Simulation summary

We ran PBEsol on r²SCAN geometries on the recoil ejection of Br from the surface of p(2×2)-reconstructed Si(100) slab (initially adsorbate-free, tilted dimers) with HBr added at an areal density of 3.4 nm⁻² (outward normal impulse on an outermost bromine atom bound to 1 surface silicon atom, 1.18 nm² simulation cell at 0 K) (remark: the same calculation in r2SCAN missed its lab check on differences between elements' cohesive energies) and found that its energy cost of removing a neutral bromine atom with all atomic positions fixed is 3.84 eV.